Simulation summary

monoclinic BiSO₃F [P2₁/m]
functional: G0W0+BSE
refractive index at λ = 589 nm from the Bethe–Salpeter equation: 1.937

AuInS2 [R-3m]
functional: DFT (PBEsol)
electron effective mass: 0.19 m0

rhombohedral Sn₂O₃ [R3̄], +2.4% biaxial strain in the (0001) plane, other dimensions held
functional: DFT-LDA
remark: doubtful: it relaxed to a cell whose proportions differ from the given one's by over 8%; without LO-TO splitting
highest-frequency Γ mode without LO–TO splitting: 589 cm^-1

monoclinic ordered Ga₀.₅Al₁.₅NP [Pm]
functional: HSE06 hybrid DFT
calculated minimum direct energy gap: 1.642 eV

RhIn [P63/mmc]
functional: PBEsol+DMFT
largest persistent d-electron local moment in the paramagnet: 0.058 μ_B
largest instantaneous d-electron local moment: 1.118 μ_B
quasiparticle mass enhancement factor m*/m_b: 1.127

tetragonal Rb₂MgSiO₄ [I4̄2m]
functional: TASK
electron effective mass: 0.47 m0

rhombohedral Ag₃VSSe₃ [R3m]
functional: PET-OMAD-S+D3(BJ) (machine-learned potential)
Voigt–Reuss–Hill shear modulus: 10.65 GPa
VRH-averaged elastic modulus E: 28.50 GPa
c11: 39.92 GPa
c12: 18.33 GPa
c13: 26.36 GPa
c33: 44.99 GPa

monoclinic In₃N₂As [Cm]
functional: WC
D(E) averaged from about 0.4 eV below to about 0.4 eV above E_F: 0.087 states/eV per atom